DFT results

- TaVN2 in P-6m2: PBE D(E) averaged from about 0.2 eV below to about 0.2 eV above EF 0.320 states/eV per atom, avg. Fermi velocity vF 2.881 10⁵ m/s
- AlNbCO in P3m1: vdW-DF-C09 D(E) averaged from about 0.2 eV below to about 0.2 eV above EF 0.202 states/eV per atom, avg. Fermi velocity vF 3.783 10⁵ m/s